Simulation summary

Compound, Space group, Case, Theory, Remark, Result
Ti in place of one Nb atom 2.2 Å below the Nb(110) surface, -, -, rev-vdW-DF2, this method missed its lab check on pure metals, "ΔE_sub (Ti from Ti(s), Nb to Nb(s)) 0.03 eV; seg. energy (ref. like site at depth 4.6 Å, negative favors this site) -0.03 eV"
an N vacancy in a stack of orthorhombic Hf0.5Zr0.5O2 between TiN(111) electrodes, -, "1.2 Å inside the electrode from interface 1, at a site bonded to 6 Ti, 6.3×10¹³ per cm²", PBEsol, one site in one model; the oxide holds a little charge at the Fermi level; only its sign was checked against measurements, shift in electron barrier height (positive if the EWF increases) 0.00 eV
amorphous Si3N4 with 4.3 NH2 and 4.3 NH per 100 Å² of surface, -, "reaction N-H* + MoO2Cl2 → N-MoO2Cl* + HCl at a full inhibitor layer of butylamine (bound by BuNH2 → C4H11N*; 1.7 per nm²), less one molecule per cell,, 1.16 nm² surface unit cell", r²SCAN+rVV10, not checked against measurements; its edge-sharing tetrahedra may be unusually reactive; one patch of a glass that a learned potential made; the slab has a lower form, overall energy change of reaction from isolated reactants to isolated products -0.63 eV
the reaction CH3NHCH* → CH3NHC* + H* on W(110), -, -, optB88-vdW//rev-vdW-DF2, the same calculation in rev-vdW-DF2 missed its lab check, reaction barrier measured from the adsorbed reactant 0.30 eV
thermal atomic layer deposition of rhodium on the Rh(111) surface with Rh(Me-amd)(CO)2 followed by O2 and then CH3OH, -, "doses: 10 Pa for 2 s then 100 Pa for 10 s then 100 Pa for 10 s, with 5 s purges, Me-amd: N,N'-dimethylacetamidinate", a mean-field microkinetic model on r²SCAN+rVV10//rev-vdW-DF2 (worse than guessing on published processes), "this model missed its lab check; the model has no sink for the precursor's carbon, so any that stays limits growth; the slab's lower magnetic state isn't used; unlimited, CVD-like growth from an endless supply of gas, with solid C favoured", net Rh growth per cycle at 400 °C 12 atoms/nm²
a Si dangling bond (backed by two Si and one Ge) near the interface of nitrided SiO2 on Si0.75Ge0.25(110) strained to Si, -, "0.6 Å into the Si0.75Ge0.25 from interface 1, total charge 0, reaction: Si• + H2 → Si-H + H", r2SCAN, "one path at one site in one model; the released atom ends up bonded, not free; the same calculation in HSE06 missed its lab check", EIS relative to neutral DB + H2(g) 0.25 eV; transition-state energy relative to the isolated neutral dangling bond and gas-phase H2 1.22 eV; final-state energy relative to the isolated neutral dangling bond and gas-phase H2 0.54 eV; reaction energy ΔEr with non-interacting reactants and non-interacting products 1.23 eV
Mo, Im-3m, Cu on Mo's site, PBEsol, this method missed its lab check, "hydrostatic strain-induced shift in formation energy at ΔV/V = -1.5% -84 meV; hydrostatic strain-induced shift in formation energy at ΔV/V = +1.5% 76 meV; change in defect formation energy at -2% biaxial strain in the (110) plane -139 meV; change in defect formation energy at +2% biaxial strain in the (110) plane 92 meV; formation energy change ΔE_form (uniaxial stress ∥ [100], -1% strain) -33 meV; formation energy change ΔE_form (uniaxial stress ∥ [100], +1% strain) 18 meV"
clean amorphous InGaZnO4, -, "C atom (bonded to H and 2 C, and to Zn of the surface) of intact adsorbed MgCp2, 0.86 nm⁻² coverage", HSE06 ΔSCF on r²SCAN+rVV10 geometries, "not checked against measurements; one small patch, and a learned potential made the glass; partly dissociated, with a bond stretched by over 18%; at best metastable, as a reacted form is lower", "C 1s core-level shift with respect to C bound to H, 2 C and Mg in gas-phase magnesocene -0.07 eV"
gas-phase reaction TaMe2 → TaMe + Me, -, -, a collision-limit estimate on CCSD(T)//PBE0-D3(BJ), not checked against measurements; a ground state's spin is unsure, common logarithm of an upper bound on the high-pressure-limit rate constant in s⁻¹ at 200 °C -15.3; common logarithm of an upper bound on the high-pressure-limit rate constant in s⁻¹ at 300 °C -9.7; common logarithm of an upper bound on the high-pressure-limit rate constant in s⁻¹ at 400 °C -5.8
amorphous SiO2 surface with an OH density of 4.1 nm⁻², -, "reaction Ru(tmm)(CO)3 → Ru(tmm)(CO)2* + CO (Ru(tmm)(CO)3 = tricarbonyl(trimethylenemethane)ruthenium) at a full inhibitor layer of (dimethylamino)trimethylsilane (bound by SiMe3(NMe2) + H* → SiC3H9* + C2H7N; 2.8 per nm²), in-plane cell area 1.45 nm², pressure of the gas 10 Pa", transition-state theory on ωB97M-V//r²SCAN+rVV10, "not checked against measurements; from a constrained structure, not a true saddle; one patch of a glass that a learned potential made; the slab has a lower form; with estimated vibrations", "Arrhenius activation energy of the reaction from the adsorbed state at 250 °C 2.85 eV; lg(k/s⁻¹) for the reaction starting from the adsorbed state, 250 °C -15.6; log10 of the reactive sticking coefficient at 250 °C -28.5"
"In-Ga-Zn oxide (amorphous, 5:1:3 metal atomic ratio)", -, "O atom (neighbours Zn at 1.90 Å (which has 5 O), In at 2.02 Å (5 O), In at 2.14 Å (6 O)), sample 4, generated by quenching, no defect introduced, smeared by 1 eV, energy axis anchored to the peak position measured for ZnO", LAK with a full core hole on r²SCAN geometries, not checked against measurements; a learned potential made the glass, O K-edge absorption intensity at the top of peak 1 of 4 (as a cross section) 0.47 Mb; O K-edge XAS intensity at the top of peak 2 of 4 (as a cross section) 0.78 Mb; O K-edge XANES intensity at the top of peak 3 of 4 (as a cross section) 0.72 Mb; O K-edge absorption cross section at the 4th of 4 peaks 0.43 Mb
Lu-doped wurtzite Ga0.75Sc0.25N with Lu on 8.33% of cation sites, -, "fully relaxed Ga32Sc12Lu4N48 supercell, one special quasi-random structure", PBEsol, not checked against measurements, thickness-mode electromechanical coupling coefficient kt² 11.6 %